DFT results

compound & space group & case & theory & remark & E_surf [J/m²] & measured \\
\hline
Hf-Co compound Hf3Co & Cmcm, orthorhombic & (021) face, no spin & DFT (PBEsol) & - & 2.1 & - \\
(001)-oriented ordered Ga0.5Al0.5Sb surface & P-4m2, tetragonal & - & r2SCAN+rVV10 & - & 0.8 & - \\
(101)-oriented In16PbGe7Te32 surface & I-4, tetragonal & - & r2SCAN meta-GGA & - & 0.2 & - \\
(120)-oriented indium monoxide surface & Pbca, orthorhombic & - & r2SCAN meta-GGA & - & 1.0 & - \\
(100)-oriented rock-salt titanium monocarbide surface & Fm-3m, cubic & - & DFT-LDA & - & 2.1 & TiC (Fm-3m): mean surface energy = 1.19 J/m² (face) \\
(001)-oriented potassium gallium sulfate surface & C2/m, monoclinic & - & r2SCAN meta-GGA & - & 0.3 & - \\
CsSrH3 (cesium strontium hydride) & Pm-3m, cubic & (310) face & r2SCAN meta-GGA & - & 0.4 & - \\
ScMn6Ga2Ge4 (scandium manganese gallium germanide) & P-6m2, hexagonal & (0001) face & r2SCAN meta-GGA & - & 1.3 & - \\
Hg2SnSiP4 & I-4 & (102) surface & r2SCAN+rVV10 & - & 0.8 & - \\
Ta-Ga-Sn compound Ta5GaSn2 & I4/mcm, tetragonal & (001) face & r2SCAN meta-GGA & - & 1.9 & - \\
(112)-oriented indium vanadate surface & Cmcm, orthorhombic & - & r2SCAN+U & - & 0.8 & - \\
(100)-oriented L12 InMg3 surface & - & - & r2SCAN meta-GGA & - & 0.8 & - \\
(320)-oriented ordered In0.5Al0.5N surface & Pna2_1, orthorhombic & - & r2SCAN+rVV10 & - & 2.1 & - \\
W-Pt compound W5Pt3 & Cmmm, orthorhombic & (221) face & r2SCAN meta-GGA & - & 2.7 & - \\
(230)-oriented CdAg2SiSe2S2 surface & Pc, monoclinic & - & r2SCAN meta-GGA & perhaps lowered by a distortion & 0.3 & - \\
La-Ni-Zn compound La2Ni2Zn & Immm, orthorhombic & (010) face, no spin & r2SCAN meta-GGA & - & 0.9 & - \\